DFT results

When hexagonal Ti3B2Si [P63/mmc, no. 194] is calculated with PBE, the V/N is 13 A^3/atom.

When cubic MnRhCd2 intermetallic [Fm-3m, no. 225] is calculated with PBE, the V/N is 17 A^3/atom.

When PbCl2-type thorium disulfide [Pnma, no. 62] is calculated with PBEsol, the wavenumber of the lowest-lying optical phonon at the Brillouin zone centre (negative if imaginary) is 47.65 1/cm.

When trigonal tin germanide (Sn3Ge5) [P3m1, no. 156] (-1% uniaxial strain along [1-100]) is calculated with PBE, the mean lateral strain ε_lat is 0.227 %.